{"compound": "CdHgO2", "space_group": "P63/mmc", "method": "vdW-DF2", "formation enthalpy [eV per atom]": -0.8}
{"compound": "Pb3CdS2Se2", "space_group": "Pmm2, No. 25", "method": "HSE06", "formation enthalpy [eV per atom]": -0.6}
{"compound": "Rh5Au", "space_group": "P4/mmm", "method": "r²SCAN+rVV10", "formation enthalpy [eV per atom]": 0.1}
{"compound": "InGaSrS4", "space_group": "P4/nbm, No. 125", "method": "r2SCAN", "formation enthalpy [eV per atom]": -1.3}
{"compound": "TiSn2S6", "space_group": "C2/m, No. 12", "method": "HSE06", "remark": "doubtful: it includes the strain energy of another functional's geometry", "formation enthalpy [eV per atom]": -0.7}
{"compound": "InPd3Ca2", "space_group": "R-3m, No. 166", "method": "revTPSS", "remark": "doubtful: it includes the strain energy of another functional's geometry", "formation enthalpy [eV per atom]": -0.7}
{"compound": "CdHg2S3", "space_group": "Cc", "method": "r²SCAN+SOC", "remark": "doubtful: it includes the strain energy of another functional's geometry", "formation enthalpy [eV per atom]": -0.4}
{"compound": "TiMo2Se6", "space_group": "C2/m, No. 12", "method": "MS-B86bl", "remark": "doubtful: it includes the strain energy of another functional's geometry", "formation enthalpy [eV per atom]": -0.6}
{"compound": "BaAlAs2O8", "space_group": "P-3m1", "method": "MACE-MPA-0 (machine-learned potential)", "formation enthalpy [eV per atom]": -2.0}
{"compound": "BiAu4Sr4Sb3", "space_group": "P-43m, No. 215", "method": "r²SCAN+SOC", "remark": "doubtful: it includes the strain energy of another functional's geometry", "formation enthalpy [eV per atom]": -0.9}
{"compound": "SnPt2TiCa", "space_group": "I-4m2, No. 119", "method": "PET-OMat-S (machine-learned potential)", "formation enthalpy [eV per atom]": -0.8}
{"compound": "ZrTiN2O", "space_group": "C2/m", "method": "r2SCAN", "formation enthalpy [eV per atom]": -2.3}
{"compound": "Zn3Be3Te4Se2", "space_group": "P1, No. 1", "method": "HSE06", "formation enthalpy [eV per atom]": -0.6}
{"compound": "InPtSc", "space_group": "P-62m, No. 189", "method": "HSE06", "formation enthalpy [eV per atom]": -1.1}
{"compound": "Cd2Hg2ZnS5", "space_group": "R3m", "method": "r²SCAN+D3(BJ)-ATM+SOC", "formation enthalpy [eV per atom]": -0.6}
{"compound": "CaSnC4N4S4", "space_group": "C2", "method": "HSE06", "formation enthalpy [eV per atom]": -0.1}